DFT results

BaIn2Te4 in Cccm, orthorhombic; r²SCAN+SOC (remark: The undoped crystal's own electrons and holes change the coefficient by 10 μV/K or more up to 10¹⁸ per cm³ at 900 K, and the second set's often at heavier doping and lower temperature too. Those values hang on the gap, and on giving electrons and holes the same relaxation time. r2SCAN usually makes a gap too narrow. HSE06 gives these bands a gap of 1.40 eV); intrinsic carrier density at 600 K: 1.3e+15 cm^-3; intrinsic carrier density at 900 K: 8.5e+16 cm^-3
BaCa4Te5 in C2/m, monoclinic, T = 300 K; r²SCAN+rVV10; frequency at 50% cumulative lattice thermal conductivity for 100 nm grains: 53 cm-1; frequency at 90% cumulative lattice thermal conductivity for 100 nm grains: 93 cm-1
K3Sb2(NO3)2F7 in C2/m, electrons; r²SCAN+SOC; 300 K Seebeck coefficient when doped to 1e+18 carriers per cubic centimeter: -706 μV K⁻¹; 300 K Seebeck coefficient when doped to 1e+19 carriers per cubic centimeter: -507 μV K⁻¹; 300 K Seebeck coefficient when doped to 1e+20 carriers per cubic centimeter: -307 μV K⁻¹; 300 K Seebeck coefficient when doped to 1e+21 carriers per cubic centimeter: -93 μV K⁻¹
MgTi2O5 in Cmc2_1, orthorhombic, electron carriers; HSE06+SOC; 900 K Seebeck coefficient when doped to 1e+18 carriers per cubic centimeter: -786 μV K⁻¹; 900 K Seebeck coefficient when doped to 1e+19 carriers per cubic centimeter: -587 μV K⁻¹; 900 K Seebeck coefficient when doped to 1e+20 carriers per cubic centimeter: -389 μV K⁻¹; 900 K Seebeck coefficient when doped to 1e+21 carriers per cubic centimeter: -195 μV K⁻¹
Ta5Se2 in I4/mmm, tetragonal; PBEsol+SOC; ħΩ_p: 3.6 eV; square root of the mean-square Fermi velocity: 0.39 ×10⁶ m/s; logarithmic average phonon frequency ω_log: 12 meV; Allen–Dynes root-mean-square phonon frequency ω2: 15 meV; λ⟨(ħω)²⟩: 120 meV²; phonon energy at 50% of the integrated e-ph coupling strength λ: 13 meV
KTbS2 in R-3m; r²SCAN+rVV10; maximum phonon wavenumber: 302 cm-1; highest zone-center longitudinal optical phonon frequency: 302 cm-1; first moment of the normalized phonon density of states: 172 cm-1; Debye temperature θD from the average phonon frequency: 330 K; width of the largest phonon bandgap: 0 cm-1; zero-point vibrational energy (ZPVE): 32.0 meV atom⁻¹
SrInAlTe4 in P4/nbm, tetragonal; HSE06+SOC; intrinsic Saa(900 K): -409 μV K⁻¹; intrinsic c-axis thermopower at 900 K: -513 μV K⁻¹
Ga2S3 in Imm2, orthorhombic; r2SCAN (remark: signs depend on the cell's orientation); purely electronic Pockels coefficient r51: 1.98 pm/V; purely electronic Pockels coefficient r23: -2.55 pm/V; purely electronic Pockels coefficient r42: -2.68 pm/V; purely electronic Pockels coefficient r13: 1.90 pm/V; purely electronic Pockels coefficient r33: 0.66 pm/V
ZrSnTe4 in Cmc2_1, orthorhombic; r²SCAN+SOC (remark: The undoped crystal's own electrons and holes change the coefficient by 10 μV/K or more up to 10¹⁹ per cm³ at 600 K and up to 10²⁰ at 900 K, and the second set's often at heavier doping and lower temperature too. Those values hang on the gap, and on giving electrons and holes the same relaxation time. r2SCAN usually makes a gap too narrow. HSE06 gives these bands a gap of 0.50 eV); S (undoped, 300 K): 37 μV K⁻¹; S (undoped, 600 K): 15 μV K⁻¹; S (undoped, 900 K): 24 μV K⁻¹
NaNdS2 in R-3m, rhombohedral, T = 600 K; r2SCAN; median group velocity of heat-carrying phonons along the direction of lowest thermal conductivity: 2.0 km s⁻¹; median relaxation time of heat-carrying phonons along the lowest-κ direction: 12 ps
Li16Ta2ON8 in R-3; r2SCAN; static εr: 9.4
SrMgCr2O8 in P-3m1, trigonal, electron carriers; r²SCAN+SOC (remark: The electrons are so heavy that they may hop rather than move in bands, which the calculation assumes); 300 K Seebeck coefficient when doped to 1e+18 carriers per cubic centimeter: -792 μV K⁻¹; 300 K Seebeck coefficient when doped to 1e+19 carriers per cubic centimeter: -594 μV K⁻¹; 300 K Seebeck coefficient when doped to 1e+20 carriers per cubic centimeter: -396 μV K⁻¹; 300 K Seebeck coefficient when doped to 1e+21 carriers per cubic centimeter: -197 μV K⁻¹
Na4MgGe2Se6 in C2, monoclinic; r2SCAN (remark: signs depend on the cell's orientation); d22 (SHG): 11.8 pm/V; d23 (SHG): -2.59 pm/V; d16 (SHG): -1.66 pm/V; d14 (SHG): 0.86 pm/V
IrSi3P3 in P2_1, monoclinic, electron carriers; r²SCAN+SOC; 600 K Seebeck coefficient when doped to 1e+18 carriers per cubic centimeter: -647 μV K⁻¹; 600 K Seebeck coefficient when doped to 1e+19 carriers per cubic centimeter: -450 μV K⁻¹; 600 K Seebeck coefficient when doped to 1e+20 carriers per cubic centimeter: -259 μV K⁻¹; 600 K Seebeck coefficient when doped to 1e+21 carriers per cubic centimeter: -96 μV K⁻¹
Sr7CaPt2O12 in R32; r2SCAN (remark: signs depend on the cell's orientation); ionic contribution to the Pockels coefficient r11: -0.30 pm/V; ionic contribution to the Pockels coefficient r41: 0.07 pm/V
BaAl2Si2 in Cmcm, orthorhombic; r2SCAN; ħΩ_p: 2.2 eV; square root of the mean-square Fermi velocity: 0.53 ×10⁶ m/s; electronic density of states N(EF) for both spin directions: 0.16 per eV per atom; EPC constant λ: 0.43; λtr: 0.34; phonon energy at 50% of the integrated transport EPC strength λtr: 11 meV